Simulation summary

## GaN(10$\bar{1}$0) with one F atop each top-layer Ga and one H atop each top-layer N, after 2.0 HF/nm² uptake, simulation cell with a 0.99 nm² cross-section parallel to the surface
r2SCAN+rVV10 results
remark: from a provisional projection
mean F-H ICOHP for added fluorine bonded to 1 H: -9.22 eV
mean F-H bond order (ICOBI) for added F bonded to 1 H: 0.65